First-principles data

the gas-phase ion-pair formation e⁻ + WCl5(NiPr2) → WCl5⁻ + NiPr2⁺ (rearranged) + e⁻ was studied in PBE0-D3(BJ)//ωB97X-D3(BJ) (remark: not checked against measurements), where its thermochemical threshold energy at 0 K equals 3.18 eV.

the wet-etch step in which aqueous OH⁻ breaks the Al-O bond of the Al2O3 cluster model AlCl2(H2O)-OAl(OH)2(H2O) (3 additional explicit water molecules, 1 M etchant, hydrolysis) was studied in ωB97M-V/SMD//B3LYP-D4 (remark: this method missed its lab check; the metal has fewer neighbors than in many solids, so may react far more easily than its film; the metal may hold too few waters; ωB97M-V's barriers on metals are below measured ones; forms with a further bridge, which can be much lower, were left out), where its Gibbs energy barrier at 25 °C (largest rise from the reactants or any minimum reached first) equals 29.9 kJ/mol and its log10 of the Eyring rate per bond in s⁻¹ (25 °C, 1 mol/L of etchant) equals 7.6.

Within r2SCAN+rVV10, the reaction BCl3 → BCl2* + Cl* (dissociative adsorption) on TiN(100) clean surface (in-plane supercell area 1.16 nm²) (remark: not checked against measurements) is found to have an adsorption energy before reaction (negative if bound) of -2.43 eV, a reaction energy (from the separated reactants to the product) of -2.38 eV and a reaction energy (from the separated reactants to the product, at the best site found) of -2.64 eV.

Within r2SCAN, GaSb (F-43m) with C on 1.56% of the Ga sites (2.7×10²⁰ cm⁻³) (periodic array of neutral dopants, at the undoped r2SCAN+rVV10 lattice, site symmetry -43m) (remark: not checked against measurements) is found to have a mean nearest-neighbor distance of C of 2.341 Å, a displacement of C from the lattice site of 0.00 Å and a mean nearest-neighbor distance of the replaced atom in the undoped host of 2.643 Å.

Within HSE06 on r2SCAN geometries, an In atom (bonded to 5 O; 2.29 Å from the defect) at an O vacancy (charge +2; the missing O was bonded to 4 In; nearest metals In at 2.2 Å, In at 2.3 Å, In at 2.3 Å, In at 2.5 Å and In at 3.6 Å) in non-crystalline In-Ga oxide of metal composition In:Ga = 2:1 (remark: such values missed their lab check, which had only other elements; a learned potential made the glass) is found to have a quadrupole coupling C_Q of ¹¹⁵In of 114 MHz.

A surface Mo atom (bonded to 10 Mo, and to 2 C of the adsorbate; 0.1 Å above the adsorbate-free surface's top heavy atom) beside intact adsorbed 2,2,6,6-tetramethyl-3,5-heptanedione (enol) on uncovered (110) face of molybdenum (adsorption density 0.65 nm⁻²) was studied in r2SCAN ΔSCF on r2SCAN+rVV10 geometries (remark: its lab check passed, but had no case like this), where its core-level Mo 3d5/2 binding energy (from the Fermi level, calibrated to one measured line) equals 227.64 eV, its core-level Mo 3d5/2 binding-energy shift (relative to the substrate's own line) equals -0.26 eV, its initial-state part of the Mo 3d5/2 shift (relative to the substrate's own line) equals -0.18 eV and its final-state (screening) part of the Mo 3d5/2 shift (relative to the substrate's own line) equals -0.08 eV.

A C atom (in CH3O; bonded to 3 H and O) of reacted MeOH (split into CH3O (on Ti) and H (on Ti)) on uncovered (0001) face of titanium (adsorption density 0.84 nm⁻²) was studied in r2SCAN ΔSCF on r2SCAN+rVV10 geometries (remark: not checked against measurements; other products may be lower), where its core-level C 1s binding-energy shift (relative to C bonded to 3 H and O in gaseous MeOH, after adding the adsorbate-free surface's work function) equals -1.49 eV, its initial-state part of the C 1s shift (relative to C bonded to 3 H and O in gaseous MeOH, after adding the adsorbate-free surface's work function) equals 1.49 eV and its final-state (screening) part of the C 1s shift (relative to C bonded to 3 H and O in gaseous MeOH, after adding the adsorbate-free surface's work function) equals -2.98 eV.

the IrSi(011) slab with one Nb atom substituted at the Ir site 0.8 Å below its Si-terminated surface (axes chosen so that b < a < c) was studied in rev-vdW-DF2 (remark: this method missed its lab check on pure metals), where its substitution energy (Nb taken from solid Nb, Ir returned to solid Ir) equals 0.84 eV and its segregation energy (from the like site 3.5 Å deep, negative if this site is favored) equals 0.17 eV.

the reaction CF3C(O)2CHC(CF3)O* + O* → CF3C(O)2CC(CF3)O* + OH* on Ir(100) was studied in RPBE//rev-vdW-DF2 (remark: not checked against measurements), where its reaction energy (each species adsorbed separately) equals -0.24 eV.

An In atom (bonded to 5 O; to 6 O without the defect; 2.46 Å from the defect) at an O vacancy with one H 4.6 Å away (charge -1; as H on metal; the missing O was bonded to 3 In and 1 Zn; the metals nearest to the vacant site are In at 1.7 Å, In at 2.3 Å, In at 2.5 Å, In at 2.5 Å and Zn at 3.5 Å) in amorphous In-Zn oxide (In:Zn = 1:1) was studied in HSE06 on r2SCAN geometries (remark: such values missed their lab check, which had only other elements; a learned potential made the glass; it may ionize in a larger cell; metals trap two of the electrons, and in HSE06 such forms are almost never as stable as charge +1), where its quadrupole coupling C_Q of ¹¹⁵In equals -173 MHz.

Within ωB97X-D3(BJ), gaseous MnCp(CO)(N2) (name: carbonyl(cyclopentadienyl)(dinitrogen)manganese) (remark: a ground state's spin is unsure) is found to have a shortest Mn-C distance (center to ligand) of 1.807 Å, a longest Mn-C distance (center to ligand) of 2.198 Å, a Mn-N distance (center to ligand) of 1.925 Å, a C-Mn-Cp angle of 126 degrees, a C-Mn-N angle of 101 degrees and a Cp-Mn-N angle of 133 degrees.

S on N's site next to Ti on Al's site in wurtzite AlN in P63mc (charge 0, spin 1, about C3v symmetry, nucleus: Al with 3 N at 1.85 to 1.87 Å and 1 S at 2.20 Å, 3.76 Å from the atom with the most spin, mean of 3 alike) was studied in HSE06 (remark: the isotropic part lacks core polarization), where its principal ²⁷Al hyperfine value (smallest in size) equals 9.80 MHz, its principal ²⁷Al hyperfine value (middle in size) equals 10.0 MHz and its principal ²⁷Al hyperfine value (largest in size) equals 13.1 MHz.